Simulation summary

crystal, case, method, remark, quadrupole coupling C_Q of ¹⁷O [MHz]
amorphous InGaZnO4 of low density (5.53 g/cm³), "O atom (bonded to 2 Ga and 1 Zn; 3.97 Å from the defect) at an O vacancy (charge +2; the missing O was bonded to 2 In and 1 Ga; nearest metals In at 2.2 Å, Ga at 2.3 Å, In at 2.4 Å, In at 3.3 Å and Ga at 3.6 Å)", HSE06 on r2SCAN geometries, such values missed their lab check; a learned potential made the glass, 6.14